trigonal Al3Ni2 (space group #164), antimony diffusion by exchange with a vacancy, starting from Sb on Ni's site and a vacancy of Ni, whose lowest pair has Sb moved to Al's site, rich limits set by the pure elements or spontaneous vacancies, ignoring other compounds / RPBE on r2SCAN geometries (remark: the same calculation in r2SCAN missed its lab check; may not be converged with the cell's size; an upper bound; diffusion in real samples may be far faster) / Q with thermal equilibrium vacancies (Ni-rich limit): 2.96 eV / Q with thermal equilibrium vacancies (Al-rich limit): 1.47 eV
Al3Sc (space group Pm-3m), Bi migration by the vacancy mechanism, on Al's site, paired with a vacancy of Al, rich limits set by the pure elements or spontaneous vacancies, ignoring other compounds / DFT (r2SCAN) (remark: this method missed its lab check; diffusion in real samples may be far faster) / Q with thermal equilibrium vacancies (Al-rich limit): 2.20 eV / Q with thermal equilibrium vacancies (Sc-rich limit): 1.54 eV
Mo3Al (space group Pm-3n), Ga migration by the vacancy mechanism, starting from Ga on Mo's site and a vacancy of Mo, whose lowest pair has Ga moved to Al's site, rich limits set by the pure elements or spontaneous vacancies, ignoring other compounds / PBEsol on r2SCAN geometries (remark: the same calculation in r2SCAN missed its lab check; an upper bound; diffusion in real samples may be far faster) / Q with thermal equilibrium vacancies (Mo-rich limit): 5.59 eV / Q with thermal equilibrium vacancies (Al-rich limit): 5.28 eV
tetragonal Ti2N (space group #136), iridium diffusion by exchange with a vacancy, on Ti's site, paired with a vacancy of Ti, rich limits set by the pure elements or spontaneous vacancies, ignoring other compounds / DFT (r2SCAN) (remark: this method missed its lab check; diffusion in real samples may be far faster) / Q with thermal equilibrium vacancies (Ti-rich limit): 5.60 eV / Q with thermal equilibrium vacancies (N-rich limit): 3.40 eV
hexagonal WC (space group #187), osmium diffusion by exchange with a vacancy, on W's site, paired with a vacancy of W, rich limits set by the pure elements or spontaneous vacancies, ignoring other compounds / optB86b-vdW on r2SCAN geometries (remark: the same calculation in r2SCAN missed its lab check; diffusion in real samples may be far faster) / Q with thermal equilibrium vacancies (W-rich limit): 10.41 eV / Q with thermal equilibrium vacancies (C-rich limit): 9.92 eV
orthorhombic IrSi (space group #62), gallium diffusion by exchange with a vacancy, on Si's site, paired with a vacancy of Si, axes b < a < c, rich limits set by the pure elements or spontaneous vacancies, ignoring other compounds / RPBE on r2SCAN geometries (remark: the same calculation in r2SCAN missed its lab check; diffusion in real samples may be far faster) / Q with thermal equilibrium vacancies (Ir-rich limit): 2.85 eV / Q with thermal equilibrium vacancies (Si-rich limit): 4.18 eV
ZrSi2 (space group Cmcm), Si migration by the vacancy mechanism, self-diffusion, axes c < a < b, rich limits set by the pure elements or spontaneous vacancies, ignoring other compounds / PBEsol on r2SCAN geometries (remark: the same calculation in r2SCAN missed its lab check; diffusion in real samples may be far faster) / Q with thermal equilibrium vacancies (Zr-rich limit): 1.22 eV / Q with thermal equilibrium vacancies (Si-rich limit): 2.36 eV
cubic W (space group #223), antimony diffusion by exchange with a vacancy, on W's site, paired with a vacancy of W / PBEsol on r2SCAN geometries (remark: the same calculation in r2SCAN missed its lab check on differences between solutes) / Ea for diffusion, equilibrium cv: 6.09 eV / Ea for diffusion at constant cv: 2.34 eV
orthorhombic TiSi (space group #62), zinc diffusion by exchange with a vacancy, on Si's site, paired with a vacancy of Si, axes b < c < a, rich limits set by the pure elements or spontaneous vacancies, ignoring other compounds / optB86b-vdW on r2SCAN geometries (remark: the same calculation in r2SCAN missed its lab check; diffusion in real samples may be far faster) / Q with thermal equilibrium vacancies (Ti-rich limit): 4.11 eV / Q with thermal equilibrium vacancies (Si-rich limit): 5.65 eV
cubic AlRu (space group #221), rhodium diffusion by exchange with a vacancy, on Al's site, paired with a vacancy of Al, rich limits set by the pure elements or spontaneous vacancies, ignoring other compounds / optB86b-vdW on r2SCAN geometries (remark: the same calculation in r2SCAN missed its lab check; a lower, disordered structure isn't counted; an upper bound; the vacancy wasn't relaxed in its final electronic state; diffusion in real samples may be far faster) / Q with thermal equilibrium vacancies (Ru-rich limit): 5.30 eV / Q with thermal equilibrium vacancies (Al-rich limit): 6.55 eV
tetragonal Ti2CN (space group #141), migration of the Pd_Ti–V_Ti pair, an ordered alloy / RPBE on r2SCAN geometries (remark: the same calculation in r2SCAN missed its lab check; diffusion in real samples may be far faster) / activation energy for diffusion including the vacancy formation energy relative to bulk titanium: 8.43 eV
RuTi (space group Pm-3m), Zr migration by the vacancy mechanism, on Ti's site, paired with a vacancy of Ti, rich limits set by the pure elements or spontaneous vacancies, ignoring other compounds / optB86b-vdW on r2SCAN geometries (remark: the same calculation in r2SCAN missed its lab check; an upper bound; diffusion in real samples may be far faster) / Q with thermal equilibrium vacancies (Ru-rich limit): 4.33 eV / Q with thermal equilibrium vacancies (Ti-rich limit): 5.86 eV
V2N (space group P-31m), Zn migration by the vacancy mechanism, on V's site, paired with a vacancy of V, rich limits set by the pure elements or spontaneous vacancies, ignoring other compounds / PBEsol on r2SCAN geometries (remark: the same calculation in r2SCAN missed its lab check; a structure wasn't relaxed in its final electronic state; diffusion in real samples may be far faster) / Q with thermal equilibrium vacancies (V-rich limit): 5.57 eV / Q with thermal equilibrium vacancies (N-rich limit): 3.89 eV
cubic HfC (space group #225), lithium diffusion by exchange with a vacancy, on Hf's site, paired with a vacancy of Hf, rich limits set by the pure elements or spontaneous vacancies, ignoring other compounds / RPBE on r2SCAN geometries (remark: the same calculation in r2SCAN missed its lab check; diffusion in real samples may be far faster) / Q with thermal equilibrium vacancies (Hf-rich limit): 9.63 eV / Q with thermal equilibrium vacancies (C-rich limit): 8.51 eV